Simulation summary

1. free pair of neutral helium and cadmium atoms, lowest electronic state found, the interaction energy over the bare nuclei's repulsion: scalar-relativistic r2SCAN (remark: not checked against measurements) screening function at r = 0.3 Å 0.184, screening function at r = 0.35 Å 0.148, screening function at r = 0.4 Å 0.119, screening function at r = 0.45 Å 0.0968, screening function at r = 0.5 Å 0.0793, screening function at r = 0.6 Å 0.0552
2. free pair of neutral technetium and thallium atoms, lowest electronic state found, the interaction energy over the bare nuclei's repulsion: scalar-relativistic r2SCAN (remark: not checked against measurements) screening function at r = 0.4 Å 0.0630, screening function at r = 0.45 Å 0.0494, screening function at r = 0.5 Å 0.0393, screening function at r = 0.6 Å 0.0260, screening function at r = 0.7 Å 0.0177, screening function at r = 0.8 Å 0.0119